Calculations on Zn$_{4}$CuNiSe$_{8}$ [F-43m] with PBEsol (remark: doubtful) yield a ΔH$_{mix}$ relative to Zn$_{5}$NiSe$_{8}$ (F-43m) and Cu$_{5}$NiSe$_{8}$ (F-43m) of 17.09 meV/atom.